amorphous Sc2O3, reaction Sc-O + HF → Sc-F + H-O of one molecule with one Sc-O bond, mean over 3 typical bonds by r2SCAN on r2SCAN+rVV10 geometries (remark: the same calculation in r2SCAN+rVV10 missed its lab check on reaction energies; a learned potential made the glass; the search is unsure in glasses with a metal; many such bonds gave no path; at some sites the attacked bond doesn't fully break; at some sites it includes a lasting rearrangement of the glass) -> reaction energy (from the free gas and the empty glass, negative if favourable) -0.17 eV
zinc-blende gallium monoarsenide (space group F-43m), (Va_Ga–S_As) defect complex, lowest formation energy configuration for each q by HSE06 (remark: the spin is unsure) -> relaxation volume (charge 0) -14.1 Å³, slope of the formation energy with tensile biaxial strain in the (001) plane (charge 0) 73 meV/%, slope of the formation energy with tensile strain under uniaxial stress along [110] (charge 0, minimum over orientations) 3 meV/%, slope of the formation energy with tensile strain under uniaxial stress along [110] (charge 0, maximum over orientations) 68 meV/%
hafnium zirconate (space group Pc), S_O center, at an O site coordinated by 2 Hf and 1 Zr (mean distance 2.11 Å), magnetic moment 0 μB in charge state +4 and 1 μB in charge state +3, metastable configuration in charge state +4 by r2SCAN (remark: it has rearranged away from the named sites; one charge is never the lowest (negative U); from an extrapolated curve; such barriers missed their lab check, and real ones can be far lower) -> Marcus capture barrier (electron capture at charge +4) 0.37 eV
m-zirconium oxide, (Ta_Zr–N_O) defect complex, +1 charge state, spin-1/2, at the O site with 3 Zr neighbors at an average distance of 2.09 Å, near-C1 symmetry by DD-PBE0 on HSE06 geometries (remark: this charge is never the stable one) -> net spin on all the N atoms 0.83 electrons, net spin on all the O atoms 0.19 electrons, net spin on all the Ta atoms -0.01 electrons, net spin on all the Zr atoms 0.00 electrons